DFT results

1. amorphous InGaZnO4 containing an O_i defect, site whose relaxed q = 0 state is a peroxy group, bonds in Å: first O to Ga 1.91 and 2.08, second O to Zn 2.00 and In 2.17: HISS (remark: a learned potential made the glass; not checked against measurements, and a related check on crystals missed; a single hole may be bound too weakly; one site in one model; a lower form of another sort isn't counted) transition level below conduction band (0/-1) 0.92 eV, transition level above valence band (0/-1) 2.38 eV